Simulation summary

ordered Si0.875Ge0.125 (space group R3) / DFT (PBE) / ΔE_mix vs. R-3 Ge and R-3 Si 9.858 meV atom⁻¹